Simulation summary

Formula & Space group & Method & Calculated bandgap energy [eV] \\
\hline
W2TiMoSe8 & Pmm2 & rev-vdW-DF2 & 0.00 \\